Simulation summary

Calculations on a neutral H interstitial in BaMnS2O8 in R-3 (36-atom cell) with DFT-r2SCAN yield a net μ_spin per cell of 14.01 μ_B and a largest local spin magnetic moment μ_spin of 4.249 μ_B.